Calculated properties

Within r2SCAN+rVV10, VOCl3 adsorbed on the α-cristobalite SiO2 (101) surface (4.9 single silanols nm⁻²) (coverage 0.61 per nm², intact) (remark: this method missed its lab check) is found to have an adsorption energy (negative if bound) of -0.53 eV. Within r²SCAN, F on O's site in amorphous In-Ga-Zn oxide (In:Ga:Zn = 10:1:1) (charge +1, as a fluoride ion, with F bonded to In at 2.17 Å, In at 2.18 Å) (remark: a learned potential made the glass) is found to have a highest harmonic wavenumber of the defect's atoms, with the host held of 378 cm-1 and a Bader charge of that F of -0.80 e. An In atom (bonded to 5 O at 2.05 to 2.44 Å) in amorphous phase of In-Ga-Zn-O with 5:1:6 cation stoichiometry (defect-free, quenched sample 2) was studied in r2SCAN with semicore states (remark: such values missed their lab check, which had only other elements; a learned potential made the glass), where its quadrupole coupling C_Q of ¹¹⁵In equals 287 MHz. Within PBEsol, B-doped rutile TiO2 with 2 B replacing Ti and 1 O vacancy per 16 formula units (lowest arrangement found, stress-free, space group P1, the ideal rutile cell's axes a ≤ b, single domain at 0 K and fixed strain) (remark: the same calculation in r2SCAN+rVV10 missed its lab check; the cell is polar, so this may be a frozen ferroelectric's response; undoped rutile TiO2 comes out much too soft) is found to have a permittivity between fields of ±1 MV/cm (along c) of 98.5, a polarization induced by 1 MV/cm (along c, in the stiffer sense) of 8.42 μC/cm², an energy density stored at 1 MV/cm (along c, in the stiffer sense) of 4.14 J/cm³, a polarization induced by 1 MV/cm (along c, in the softer sense) of 8.84 μC/cm² and an energy density stored at 1 MV/cm (along c, in the softer sense) of 4.40 J/cm³. Tetrakis(dimethylamido)hafnium adsorbed on a full inhibitor layer of ethanol (bound by EtOH → C2H5O* + ½ H2; 5.4 per nm²) on bare Co(0001) (1.47 nm² cell, gas at 10 Pa) was studied in transition-state theory on rev-vdW-DF2//r2SCAN+rVV10 (remark: not checked against measurements; with estimated vibrations), where its log10 of the equilibrium fractional coverage by the intact molecule, ignoring reactions (250 °C) equals -10.5. C incorporated on the O sublattice paired with Zn incorporated on the Ga sublattice (C_{O}–Zn_{Ga}) in beta-gallium oxide (charge +3, at a 4-fold site of Ga and a 3-fold site of O, C1 symmetry, local vibrational mode: the 2nd highest of 3) was studied in r²SCAN, where its share of the mode's kinetic energy (on the defect's C) equals 0.72, its share of the mode's kinetic energy (on an O 1.29 Å from the defect's C) equals 0.14 and its share of the mode's kinetic energy (on an O 1.31 Å from the defect's C) equals 0.11. Ir on Ta's site in amorphous Cu50Ta50 (mean over sites) was studied in PBEsol on r2SCAN geometries (remark: not checked against measurements; a learned potential made the glass; only 2 sites gave a value), where its substitution energy (against bulk Ir and bulk Ta) equals -0.95 eV. gaseous BCl3(AsH3) (name: (arsine)trichloroboron) was studied in PBE0-D3(BJ)//ωB97X-D3(BJ) (remark: not checked against measurements), where its vertical ionization energy equals 10.06 eV, its adiabatic electron affinity (the anion is in loosely held pieces) equals 1.74 eV and its anion vertical detachment energy (the anion is in loosely held pieces) equals 4.80 eV. SiH3(NEt2) adsorbed on hydroxylated α-Al2O3(0001), with 15.3 bridging OH per nm² (coverage 0.73 per nm², intact) was studied in r2SCAN+rVV10, where its deformation energy of the surface equals 0.02 eV, its deformation energy of the adsorbate equals 0.05 eV, its interaction energy of the deformed adsorbate and surface equals -0.81 eV and its nonlocal dispersion term of the adsorption energy equals -0.42 eV. Within PBE0-D3(BJ), the gas-phase reaction Ir(iPr-amd)3 + H2O → Ir(OH)(iPr-amd)2 + HiPr-amd (iPr-amd: N,N'-diisopropylacetamidinato) is found to have a magnitude of the transition state's imaginary frequency of 134 cm-1, a O-H distance in the transition state (breaking bond) of 0.992 Å, a Ir-N distance in the transition state (breaking bond) of 2.859 Å, a N-H distance in the transition state (forming bond) of 1.744 Å and a Ir-O distance in the transition state (forming bond) of 3.029 Å. The Si interstitial (Si_{i}) in zinc-blende boron phosphide (space group #216) (neutral) was studied in PBEsol (partly with r2SCAN force constants) + T-matrix and Boltzmann transport (remark: the same calculation in r2SCAN missed its lab check; from a small supercell, whose images affect the defect strongly), where its threshold defect concentration (lowering the lattice thermal conductivity at 300 K by 10%) equals 1.8e+18 cm⁻³ and its threshold defect concentration (lowering the lattice thermal conductivity at 300 K by 50%) equals 3.5e+19 cm⁻³. A surface Al atom (bonded to 3 N, and to Ru of the adsorbate; 0.2 Å below the adsorbate-free surface's top heavy atom; one of 2 alike) beside intact adsorbed RuCp2 on clean (10-10)-oriented AlN surface (coverage 1.08 per nm²) was studied in r2SCAN ΔSCF on r2SCAN+rVV10 geometries (remark: its lab check passed, but had no case like this; partly dissociated, with a bond stretched by over 18%), where its core-level Al 2p3/2 binding-energy shift (relative to the substrate's own line) equals 0.74 eV, its initial-state part of the Al 2p3/2 shift (relative to the substrate's own line) equals 0.81 eV and its final-state (screening) part of the Al 2p3/2 shift (relative to the substrate's own line) equals -0.07 eV. One Ar atom in amorphous ZrO2 (at one cell's lowest site, centred 1.65 Å from the nearest atom of the undisturbed glass, closest contact Ar to O 2.69 Å, at rest) was studied in r2SCAN+rVV10 (remark: a learned potential made the glass; bonds of the glass change), where its harmonic wavenumber of the guest with the glass held still (highest mode) equals 250 cm-1, its harmonic wavenumber of the guest with the glass held still (2nd highest mode) equals 160 cm-1 and its harmonic wavenumber of the guest with the glass held still (3rd highest mode) equals 130 cm-1. Within r2SCAN+rVV10, an O atom (in CO; bonded to C; one of 2 alike) of reacted dicobalt hexacarbonyl tert-butylacetylene (split into C10H10Co2O4 (on Rh) and 2 × CO (on Rh)) on bare Rh(111) surface (coverage 1.01 per nm²) (remark: other products may be lower) is found to have a bond length O-C of 1.18 Å and a height above the adsorbate-free surface's top heavy atom of 2.6 Å. Vacancy-assisted Al migration in titanium silicon carbide (space group #194) (on Si's site, paired with a vacancy of Si) was studied in optB86b-vdW on r2SCAN geometries (remark: not checked against measurements; activation energies built on it missed their lab check), where its migration barrier (within the (001) plane) equals 0.99 eV and its top of the highest hop in which the guest moves (above the lowest guest-vacancy pair) equals 0.99 eV. Within CCSD(T)//ωB97X-D3(BJ), the gas-phase ion-pair dissociation e⁻ + GeFBr → GeF⁺ + Br⁻ + e⁻ (remark: not checked against measurements) is found to have a thermochemical threshold energy at 0 K of 7.79 eV.